When the gas-phase reaction MoOF4 + HCl → MoOClF3 + HF is calculated with transition-state theory with Eckart tunneling on ωB97M-V//ωB97X-D3(BJ) (remark: this method missed its lab check on rates; part of the path wasn't followed, so the barrier may be higher), the high-pressure-limit log₁₀(reaction efficiency per collision) at 100 °C is -10.8, the high-pressure-limit log₁₀(reaction efficiency per collision) at 200 °C is -9.4, the high-pressure-limit log₁₀(reaction efficiency per collision) at 300 °C is -8.4 and the high-pressure-limit log₁₀(reaction efficiency per collision) at 400 °C is -7.7. When a layer of atomic F on the Si-terminated C54-TiSi2(111) surface (axes a < b < c, 10.3 F atoms/nm²) is calculated with RPBE on rescaled rev-vdW-DF2 geometries (remark: the same calculation in rev-vdW-DF2 missed its lab check on pure metals; the clean surface is partly reconstructed; the layer reconstructs the surface, and other reconstructions may be lower), the mean adsorption energy per F atom (F taken from gaseous HF minus ½ H2, negative if exothermic) is -1.06 eV. When NiAs-type RhTe is calculated with DFT-r2SCAN (remark: not checked against measurements), the ρ₀λ product along a (constant mean free path approximation) is 12.3 ×10⁻¹⁶ Ω m², the resistivity–mean free path product for transport along c, constant-λ approximation is 7.86 ×10⁻¹⁶ Ω m² and the ρλ averaged over directions at constant λ is 10.4 ×10⁻¹⁶ Ω m². We ran CCSD(T)//ωB97X-D3(BJ) on the gas-phase ion-pair formation e⁻ + tBuCHO → CH3C(CH2)(CH3)CHO⁺ (rearranged) + H⁻ + e⁻ (parent molecule: 2,2-dimethylpropanal) (remark: not checked against measurements) and found that its thermochemical onset at 0 K is 10.46 eV. When an interstitial Li atom in polar orthorhombic ZrO2 is calculated with DD-RSH-CAM (remark: the carriers may be the host's own; a lower state may be missing; a further charge may be stable; this method missed its lab check), the highest stable defect charge state is 1 e and the lower end of the stable charge-state range is 0.00 e. When wurtzite AlN with Mg and Zr substituting for 12.5% and 12.5% of all cations, respectively, and confined to every second (0001) plane (Al36Mg6Zr6N48 cell at its equilibrium lattice parameters) is calculated with DFT-PBEsol (remark: the same calculation in r2SCAN+rVV10 missed its lab check), the ε_∞,⊥ is 5.24 and the electronic dielectric constant along [0001] is 5.42. We ran r2SCAN-D4//ωB97X-D3(BJ) on the gas-phase ion-pair formation e⁻ + InHCl2 → InCl2⁺ + H⁻ + e⁻ (remark: not checked against measurements) and found that its thermochemical onset at 0 K is 10.29 eV. We ran ωB97M-V//PBE0-D3(BJ) on the gas-phase reaction RuBr → Ru + Br (remark: not checked against measurements; spin-orbit coupling is treated only roughly) and found that its bond dissociation enthalpy at 298 K is 314.4 kJ/mol, its reaction Gibbs energy, Δ_rG, at T = 298 K and p = 1 bar is 285 kJ/mol, its reaction Gibbs energy, Δ_rG, at T = 500 K and p = 1 bar is 265 kJ/mol and its reaction Gibbs energy, Δ_rG, at T = 700 K and p = 1 bar is 244 kJ/mol. We ran rev-vdW-DF2 on the H-elimination step cyclo[CH2CH2CH2CH2CH2CH]* → cyclo[CH2CH2CH2CH2CHCH]* + H* on an Ru(10-15) slab and found that its length of the breaking C-H bond in the transition state is 1.50 Å, its ν‡ (magnitude of the imaginary frequency, fixed slab) is 799 cm⁻¹, its net Bader charge of the adsorbate at the transition state is -0.22 e and its ZPE correction to E_a,fwd is -0.09 eV. We ran CCSD(T)//ωB97X-D3(BJ) on the gas-phase dissociative electron attachment e⁻ + ScH2 → ScH + H⁻ (remark: not checked against measurements; a ground state's spin is unsure) and found that its thermochemical onset at 0 K is 1.96 eV. We ran r2SCAN+rVV10 on the initially bare monoclinic HfO2 (-111) surface at a HCl coverage of 10.7 nm⁻² (surface area of 1.31 nm² per cell) (remark: a rebuilt layer, which a real surface needn't reach; from a provisional projection) and found that its mean ICOHP of the intact Hf–O back bonds before modification, for surface Hf bonded to 1 Cl of the added atoms is -4.35 eV and its final-state average ICOHP of the unbroken back bonds to O of surface Hf atoms having 1 added Cl neighbors is -4.51 eV. When O migration by the interstitial mechanism in TiAl3 in I4/mmm (at the highest saddle for diffusion within the (001) plane, O next to 3 Al and 1 Ti) is calculated with DFT-r2SCAN, the lower vibrational energy ħω of O perpendicular to the migration path (host atoms fixed) is 54 meV and the higher vibrational energy ħω of O perpendicular to the migration path (host atoms fixed) is 82 meV. When an O atom (bonded to 2 In and 2 Zn; 2.46 Å from the defect) at interstitial H (charge -1; as H on metal; nearest metals Zn at 1.9 Å, In at 1.9 Å, In at 2.1 Å, In at 3.2 Å and In at 3.3 Å) in amorphous In-Ga-Zn-O (In:Ga:Zn = 2:2:1) is calculated with LAK on r2SCAN geometries (remark: such values missed their lab check; a learned potential made the glass; usually not the lowest form at this charge), the ¹⁷O quadrupole coupling constant (C_Q) is 1.04 MHz. When an O atom (neighbours Ga at 1.79 Å (which has 4 O), In at 2.09 Å (5 O), In at 2.21 Å (4 O); 2.82 Å from the defect) at an O vacancy (charge 0; the missing O was bonded to 1 In, 1 Ga and 1 Zn; nearest metals In at 1.5 Å, Zn at 1.7 Å, Ga at 2.7 Å, Zn at 2.9 Å and Zn at 3.5 Å) in low-density a-InGaZnO4 (ρ = 4.75 g/cm³) is calculated with HSE06 ΔSCF on r2SCAN geometries (remark: not checked against measurements; a learned potential made the glass; includes a lasting rearrangement of the glass), the O 1s XPS binding energy shift vs. the mean over O atoms in the defect-free film is -0.81 eV. When the gas-phase dissociative electron attachment e⁻ + Al(nPr)Cl2 → Al(nPr)Cl + Cl⁻ is calculated with ωB97M-V//ωB97X-D3(BJ) (remark: not checked against measurements), the thermochemical onset at 0 K is 1.57 eV. When an O atom (in C6H15O3Si; bonded to C and Si) of reacted Si(OEt)4 (split into C6H15O3Si (on Al and Ru) and C2H5O (on Al and Ru)) on clean RuAl(110) (surface coverage 1.00 nm⁻²) is calculated with r2SCAN ΔSCF on r2SCAN+rVV10 geometries (remark: its lab check passed, but had no case like this; other products may be lower; the hole is probably overscreened in this small cell), the O 1s binding energy (referenced to the Fermi level, calibrated to one measured line) is 532.11 eV. We ran harmonic transition-state theory on RPBE//rev-vdW-DF2 on the dissociation of SiH3N(C(CH3)(NCH(CH3)2))(CH(CH3)2)* into SiH2N(C(CH3)(NCH(CH3)2))(CH(CH3)2)* and H* on the Si-terminated NiSi2(111) surface and found that its log₁₀(k_−1/s⁻¹), reverse step, per site with θ = 1 for each reacting adsorbate, T = 300 °C is -5.4 and its log10 of the reactive sticking coefficient at 300 °C is -26.9. When the aqueous cleavage of the Sn-O bond of Sn(CH3)(OH)2-OSn(OH)2CH3 (a cluster model of a tin-oxo resist) by HF with H3O⁺ (3 more waters included explicitly, 1 mol dm⁻³ etchant with its components already associated, metal first takes up the new ligand) is calculated with ωB97M-V/SMD//B3LYP-D4 (remark: this method missed its lab check; the change with temperature is unreliable; the metal has fewer neighbors than in many solids, so may react far more easily than its film; the metal may hold too few waters; ωB97M-V's barriers on metals are below measured ones; forms with a further bridge, which can be much lower, were left out), the Gibbs free energy barrier at 80 °C (largest rise from the reactants or any preceding minimum) is 45.9 kJ/mol and the base-10 logarithm of the per-bond Eyring rate in s⁻¹ at 80 °C and a pre-associated etchant concentration of 1 mol L⁻¹ is 6.1. When ZB AlN containing 20.8% boron (cation basis) (fully relaxed, single Al38B10N48 SQS) is calculated with DFT-r2SCAN (remark: not checked against measurements), the total energy relative to the wurtzite structure is 50.2 meV per formula unit. We ran r2SCAN with spin–orbit coupling on Pt3Bi2S2 (platinum bismuth sulfide) in No. 199 (geometry optimized at the r²SCAN level) and found that its ρ₀λ product (constant mean free path approximation) is 40.7 ×10⁻¹⁶ Ω m². When intermetallic LaNiIn4 in No. 63 (r²SCAN meta-GGA geometry, axes labelled b, c, a from longest to shortest) is calculated with r2SCAN with spin–orbit coupling + Boltzmann transport with a constant mean free path (remark: the same calculation in r2SCAN missed its lab check), the 295 K Hall concentration (unsigned, from the mean Hall coefficient) is 2.76 ×10²² cm⁻³ and the 295 K Hall mobility per nm of MFP is 1.14 cm2/V·s. We ran scalar-relativistic r2SCAN on an isolated pair of neutral Sc and Sn atoms (lowest electronic state found, spin-unrestricted) and found that its net number of unpaired electrons at 0.3 Å is 1, its net number of unpaired electrons at 0.35 Å is 3, its net number of unpaired electrons at 0.4 Å is 3, its net number of unpaired electrons at 0.45 Å is 3, its net number of unpaired electrons at 0.5 Å is 3 and its net number of unpaired electrons at 0.6 Å is 3. When an O atom (neighbours In at 2.07 Å (which has 3 O), In at 2.09 Å (4 O), In at 2.20 Å (6 O); 2.14 Å from the defect) at an O vacancy (charge +1; the missing O was bonded to 2 In and 2 Zn; nearest metals In at 1.8 Å, Zn at 2.3 Å, Zn at 2.6 Å, In at 2.6 Å and Zn at 3.3 Å) in amorphous In-Zn oxide (In:Zn = 2:1) is calculated with DFT-r2SCAN (remark: a learned potential made the glass; it may ionize in a larger cell; this form is never the stable one in HSE06), the s-orbital spin population in the atom's PAW sphere is 0.008 electrons and the p-electron spin moment of the atom within its PAW sphere is 0.079 electrons. When a 4-atom Sb cluster on a free monolayer of MoS2, with one top S in 16 missing (lowest form found, unreacted with the surface) is calculated with rev-vdW-DF2 (remark: the same calculation in r2SCAN+rVV10 missed its lab check; each separated part has a vacancy of its own; a cluster changed between flat and heaped in this method; the flat form isn't level), the energy released per atom when isolated adatoms aggregate into the cluster (positive if exothermic) is -0.60 eV, the adatom detachment energy (one atom, final state an isolated adatom) is -0.04 eV and the fragmentation energy, N → 2 + 2 atoms, both fragments adsorbed is 1.09 eV. We ran DFT-PBEsol on substitutional Pt in fcc Rh (remark: this method missed its lab check) and found that its change in defect formation energy at -1.5% volumetric strain under hydrostatic deformation is 43 meV, its change in defect formation energy at +1.5% volumetric strain under hydrostatic deformation is -40 meV, its formation energy shift under -2% in-plane biaxial strain on (111) is 87 meV, its formation energy shift under +2% in-plane biaxial strain on (111) is -76 meV, its strain-induced shift in formation energy, uniaxial stress along [100], ε = -1% is 11 meV and its strain-induced shift in formation energy, uniaxial stress along [100], ε = +1% is -10 meV. We ran ωB97M(2)//PBE0-D3(BJ) on the gas-phase reaction LaCp2(SMe) → LaCp2 + SMe (remark: not checked against measurements) and found that its bond dissociation enthalpy at 298 K is 363.8 kJ/mol. When Hf0.5Zr0.5O2 with the monoclinic P21/c structure and dual cation substitution by Sc (12.5%) and Nb (12.5%) (fully relaxed, single Hf12Zr12Sc4Nb4O64 SQS) is calculated with DFT (LDA) (remark: not checked against measurements), the energy relative to the polar o-phase (Pca2_1) is -45.8 meV per formula unit. When BN in No. 187 is calculated with rev-vdW-DF2 (remark: not checked against measurements), the formation energy from the elements (from α-boron and N₂ gas) is -1.33 eV per atom. We ran DFT-r2SCAN on an O atom (bonded to 2 In and 2 Zn; 2.74 Å from the defect) at interstitial H (charge +1; as a hydroxyl; nearest metals In at 2.3 Å, Zn at 2.5 Å, In at 2.6 Å, In at 2.6 Å and In at 2.9 Å) in amorphous In-Zn oxide (In:Zn = 1:1) (remark: not checked against measurements; a learned potential made the glass; without the cell's charged background, about 0.2 eV higher per unit of positive charge; with the core hole its sign may differ) and found that its initial-state contribution to the O 1s binding energy shift from the average over O atoms in the defect-free film is 0.18 eV and its ΔE_B(O 1s, initial state) with respect to the same site in the defect-free cell is 0.05 eV. When an interstitial Ni atom in wurtzite GaN (total spin moment of 1 μB in the +1 charge state and 0 μB in the 0 charge state) is calculated with DFT-HSE06 (remark: such energies were too low in their lab check), the vertical emission energy for radiative electron capture at charge state +1 is 0.08 eV, the vertical absorption energy for exciting an electron from the defect at charge 0 to the conduction band is 1.72 eV, the vertical PL energy, valence band hole captured by the defect at q = 0 is 1.49 eV and the vertical valence-band-to-defect transition energy, initial charge +1 is 3.14 eV. We ran LAK on r2SCAN geometries on a Zn atom (neighbours O at 1.98, 2.04, 2.09 and 2.35 Å; nearest metal Zn at 2.76 Å; 1.94 Å from the defect) at an O vacancy (charge +1; the missing O was bonded to 1 In and 3 Zn; nearest metals Zn at 1.9 Å, Zn at 1.9 Å, Zn at 2.5 Å, In at 2.6 Å and In at 3.3 Å) in amorphous InZnO_x (In/Zn = 1/3) (remark: a learned potential made the glass; it may ionize in a larger cell; this form is never the stable one in HSE06) and found that its s-orbital spin population in the atom's PAW sphere is 0.045 electrons, its p-electron spin moment of the atom within its PAW sphere is 0.032 electrons and its d-projected spin population within the atomic PAW sphere is 0.002 electrons. When one Ru solute atom at a substitutional site 4.0 Å under the FM Ni(111) surface is calculated with BEEF-vdW on rescaled rev-vdW-DF2 geometries (remark: the same calculation in rev-vdW-DF2 missed its lab check on pure metals), the reaction energy for substituting Ru for Ni, consuming solid Ru and forming ferromagnetic solid Ni is 0.45 eV.